Calculated properties

Task: estimate the harmonic transition-state theory on rev-vdW-DF2 result for the reaction Ru(acac)3* → Ru(acac)2* + acac* on Al-terminated RuAl(100) precovered with 11.2 H per nm² (1.61 nm² cell, acac: acetylacetonate) (remark: this method missed its lab check on clean surfaces' barriers; any barrier to entering the layer is left out; may be too fast, as any rise to the separated fragments isn't counted).
Answer: log10 of the reaction probability per collision from the gas (300 °C, if the layer doesn't block it) 0.0

Task: estimate the harmonic transition-state theory on RPBE//rev-vdW-DF2 result for the reaction SiH3N(CH3)2* → SiH2N(CH3)2* + H* on Si-terminated NbSi2(10-12) precovered with 6.5 Br per nm² (1.53 nm² cell) (remark: the surface itself rearranges; the layer rearranges into a higher form than its reference, and a lower one may exist; getting through the layer probably has a higher barrier; may be too fast, as any rise to the separated fragments isn't counted).
Answer: log10 of the reaction probability per collision from the gas (300 °C, if the layer doesn't block it) -23.3

Q: What does harmonic transition-state theory on rev-vdW-DF2 give for Al(CH3)3(ads) → Al(CH3)2(ads) + CH3(ads) on Cl-covered Mo(321), initial Cl coverage 7.2 atoms nm⁻² (surface cell area 1.11 nm²) (remark: this method missed its lab check on clean surfaces' barriers; the layer rearranges into a higher form than its reference, and a lower one may exist; may be too fast, as any rise to the separated fragments isn't counted)?
A: The log10 of the reaction probability per collision from the gas (300 °C, if the layer doesn't block it) is -2.4.

Task: estimate the harmonic transition-state theory on r2SCAN+rVV10//rev-vdW-DF2 result for the reaction NiCp2* → Ni(Cp)* + (Cp)* on Ni/Si-terminated NiSi(111) precovered with 2.6 N(CH3)2 per nm² (surface cell area 1.54 nm²) (remark: the same calculation in rev-vdW-DF2 missed its lab check on clean surfaces' barriers; any barrier to entering the layer is left out; only an estimate, as no saddle converged; may be too fast, as any rise to the separated fragments isn't counted).
Answer: log10 of the reaction probability per collision from the gas (300 °C, if the layer doesn't block it) -7.9

Task: estimate the harmonic transition-state theory on RPBE//rev-vdW-DF2 result for the reaction Rh(C2H4)2(Cp)* → Rh(C2H4)2* + (Cp)* on Rh(111) precovered with 5.1 H per nm² (surface cell area 1.57 nm²) (remark: the path may rise further; any barrier to entering the layer is left out; only an estimate, as no saddle converged; may be too fast, as any rise to the separated fragments isn't counted).
Answer: log10 of the reaction probability per collision from the gas (300 °C, if the layer doesn't block it) -16.5

Q: What does harmonic transition-state theory on RPBE//rev-vdW-DF2 give for the reaction CH3OH* → CH3* + OH* on Ir(211) precovered with 1.6 hfac per nm² (1.82 nm² cell, hfac: hexafluoroacetylacetonate) (remark: any barrier to entering the layer is left out)?
A: The log10 of the reaction probability per collision from the gas (300 °C, if the layer doesn't block it) is -10.9.

Q: What does harmonic transition-state theory on rev-vdW-DF2 give for AlH(CH3)2* → AlH(CH3)* + CH3* over IrAl(110) terminated by Al and Ir, Cl precoverage 7.8 nm⁻² (surface cell area 1.02 nm²) (remark: this method missed its lab check on clean surfaces' barriers; the saddle has no imaginary mode on a rigid slab; the surface itself rearranges; the layer rearranges into a higher form than its reference, and a lower one may exist; the barrier may be too low, as DFT didn't follow the whole path; any barrier to entering the layer is left out)?
A: The log10 of the reaction probability per collision from the gas (300 °C, if the layer doesn't block it) is 0.0.

Q: What does harmonic transition-state theory on r2SCAN+rVV10//rev-vdW-DF2 give for the reaction Al(iPr-amd)(CH3)2* → Al(CH3)2* + iPr-amd* on Al-terminated θ-CuAl2(001) (iPr-amd: N,N'-diisopropylacetamidinate) (remark: the same calculation in rev-vdW-DF2 missed its lab check on barriers)?
A: The log10 of the reaction probability per collision from the gas (300 °C) is -2.8.